First-principles data

At the r2SCAN+rVV10 level, KNaCdSnS4 (space group I-4) shows a C11 of 72.5 GPa, a C12 of 29.9 GPa, a C13 of 21.8 GPa, a C33 of 26.2 GPa, a C44 of 13.3 GPa and a C66 of 5.6 GPa.

At the r2SCAN+rVV10 level, (C$_2$H$_{10}$N$_2$)Br$_2$ (space group C2/m, No. 12) shows a C11 of 45.4 GPa, a C12 of 11.4 GPa, a C13 of 11.1 GPa, a C22 of 23.6 GPa, a C23 of 15.1 GPa and a C33 of 31.5 GPa.

At the r²SCAN level, Al$_3$Mo$_{12}$Si (space group Pmmm, No. 47) shows a C44 of 116 GPa, a C55 of 115 GPa and a C66 of 115 GPa.

According to r2SCAN+rVV10, C$_{30}$H$_{32}$N$_2$O$_2$S$_2$Si$_2$ (space group P$\bar{1}$, No. 2) has a C44 of 2.5 GPa, a C55 of 9.4 GPa, a C66 of 5.2 GPa, a C14 of 0.8 GPa, a C15 of 6.7 GPa and a C16 of -0.2 GPa.

According to r²SCAN, CrMn$_3$S$_6$ (space group R$\bar{3}$, No. 148) has a C15 of 10.7 GPa.

At the r²SCAN level, La$_3$O$_{12}$Y$_5$ (space group P1, No. 1) shows a C24 of 0.7 GPa, a C25 of 0.8 GPa, a C26 of -7.7 GPa, a C34 of 1.8 GPa, a C35 of 1.0 GPa and a C36 of 7.5 GPa.

According to r2SCAN+rVV10, Mg$_2$SeTe (space group Cm, No. 8) has a C11 of 72.0 GPa, a C12 of 27.6 GPa, a C13 of 32.5 GPa, a C22 of 69.6 GPa, a C23 of 36.2 GPa and a C33 of 63.0 GPa.

According to r²SCAN, Mg2Pt3In (space group P-3m1) (remark: elastically unstable) has a C11 of 211 GPa, a C12 of 122 GPa, a C13 of 95.4 GPa, a C33 of 249 GPa, a C44 of 8.0 GPa and a C14 of -51.4 GPa.

According to r²SCAN, Co$_2$Ga$_9$La (space group P6/mmm, No. 191) has a C11 of 154 GPa, a C12 of 99.9 GPa, a C13 of 55.1 GPa, a C33 of 153 GPa and a C44 of 53.0 GPa.

At the r²SCAN level, InLa$_8$Sc$_2$ (space group C2/m, No. 12) shows a C11 of 56.5 GPa, a C12 of 21.9 GPa, a C13 of 11.6 GPa, a C22 of 47.1 GPa, a C23 of 20.2 GPa and a C33 of 58.2 GPa.

At the r²SCAN level, AgScY$_2$ (space group Imm2, No. 44) shows a C44 of 24.9 GPa, a C55 of 31.9 GPa and a C66 of 35.7 GPa.

At the r2SCAN+rVV10 level, InS$_3$Sb (space group Pnma, No. 62) shows a C44 of 21.1 GPa, a C55 of 14.5 GPa and a C66 of 30.1 GPa.